Simulation summary

IrLi3O6Sr2 (space group No. 2) was studied in r2SCAN, where its hole mass (at 9° from [11−1]) equals 11 m_e and its hole mass (along [1−11]) equals 14 m_e. Within HSE06, Br2Ca2Se (space group No. 164) is found to have a theoretical least direct gap of 4.90 eV, a theoretical band gap with spin-orbit coupling of 4.10 eV and a theoretical least direct gap with spin-orbit coupling of 4.85 eV. Within r2SCAN, Hf2LaRh2 (space group No. 139) is found to have a unscreened plasma energy of free electrons of 3.62 eV, a least unscreened plasma energy over polarisations of 2.96 eV, a lowest plasmon of 12.80 eV, a sunlight absorbed by an opaque piece of 45 %, a daylight through a 10 nm film of 26 % and a width of hyperbolic range of 0.00 eV. Cs2NpO6Rb3 (space group No. 12) was studied in HSE06, where its theoretical least direct gap equals 3.25 eV, its theoretical band gap with spin-orbit coupling equals 2.90 eV and its theoretical least direct gap with spin-orbit coupling equals 2.92 eV. LaNOSr (space group No. 123) was studied in r2SCAN, where its electron mass (in the ab plane) equals 0.29 m_e and its electron mass (along c) equals 1.6 m_e. Within r2SCAN+rVV10 shifted to the HSE06 gap, AuInTe2 (space group P-1) is found to have a refractive index at long wavelengths of 3.25, an electronic permittivity of 10.6, a refractive index at 589 nm of 4.07, a birefringence at long wavelengths of 0.360, a birefringence at 589 nm of 0.585 and an onset of direct absorption at 1 per μm of 1.24 eV. Experiment gives AuInTe2 (chalcopyrite, I-42d) a refractive index of 3.3 (film, at 650 nm). Within r2SCAN, F5OSrV (space group No. 57) is found to have a mean Bader basin volume (Sr) of 17.0 Å³, a mean Bader basin volume (V) of 6.1 Å³, a mean Bader basin volume (O) of 16.1 Å³ and a mean Bader basin volume (F) of 13.7 Å³. Within HSE06 + SOC, trisilver arsenate (space group No. 218) is found to have an electron density of states mass of 0.32 m_e, an effective density of conduction states at 300 K of 4.6e+18 per cm³, a hole mass of 1.7 m_e, a hole density of states mass of 3.7 m_e and an effective density of valence states at 300 K of 1.8e+20 per cm³.